{"compound": "hexagonal Zn3Se2Te", "space_group": "P63mc, No. 186", "method": "Stillinger-Weber (force field)", "bulk modulus K [GPa]": 77}
{"compound": "Nb6WPd", "space_group": "I4/mmm", "system": "(100) surface, 11.4 Å film", "method": "HSE06", "remark": "doubtful: it includes the strain energy of another functional's geometry", "surface energy σ [J/m^2]": 2.50}